- monoclinic AgIn<sub>2</sub>AsS<sub>2</sub> [Cm, no. 8]: r2SCAN+rVV10 crystal density 5.15 g/cm^3, ΔE vs. competing phases 52 meV per atom, crystal binding energy relative to isolated atoms 3.41 eV per atom